DFT results

Compound, Space group, System, Functional, Remark, Defect formation enthalpy ΔHf [eV]
rhombohedral Cd3Sn3WO12, "R3, #146", "neutral O_i center, 38-atom supercell, elemental reference states", optB86b-vdW, doubtful: it includes the strain energy of another functional's geometry, 1.17
Cs3H2F, P-3m1, "neutral Cs interstitial, 24-atom cell, from the pure elements", r²SCAN+D3(BJ)-ATM, -, 2.86
Mg7ZnO8, Cm, "neutral O vacancy (site 7 of 8), 32-atom cell, from the pure elements", r²SCAN+D3(BJ), -, 6.81
orthorhombic KNa2P, "Pmmn, #59", "neutral P_i center, 32-atom supercell, elemental reference states", r²SCAN, -, 0.22
PbSn4Te5, C2/m, "neutral Sn vacancy (site 1 of 2), 30-atom cell, from the pure elements", OFR2, doubtful: it includes the strain energy of another functional's geometry, 0.86
CaCu4Si3, P4/mmm, "neutral Ca vacancy, 32-atom cell, from the pure elements", GGA-PBEsol, -, 3.83
tetragonal ScTi2InC, "P4/mmm, #123", "neutral V_In center, 30-atom supercell, elemental reference states", GGA-PBEsol, -, 4.11
TiMo8, I4/mmm, "neutral H interstitial, 27-atom cell, Ti-rich", rev-vdW-DF2, doubtful: it includes the strain energy of another functional's geometry, 0.05
monoclinic Al4NAs3, "C2, #5", "neutral V_Al center (next to 4 As), 48-atom supercell, elemental reference states", PET-OMAD-S (machine-learned potential), -, 2.29
rhombohedral V2WTa2C5, "R3m, #160", "neutral W_Ta center (site 1 of 2), 40-atom supercell, elemental reference states", GGA-PBEsol, "doubtful: the cells may differ in a second way, such as a distortion that only some of them made, so their differences needn't come from the stated change", 1.46
trigonal YGa3Al2, "P-3m1, #164", "neutral V_Y center, 36-atom supercell, elemental reference states", r²SCAN-L, doubtful: it includes the strain energy of another functional's geometry, 3.33
tetragonal HfAgZn, "I4mm, #107", "neutral H_i center, 27-atom supercell, elemental reference states", PET-OMat-S (machine-learned potential), -, -0.29